Computed values

| crystal | system | method | work function φ [eV] |
|---|---|---|---|
| Y2HfGa2 | (100) film, about 14 Å thick (on the ordered crystal's own axes), with Pb for the outermost Ga | HSE03 | 3.48 |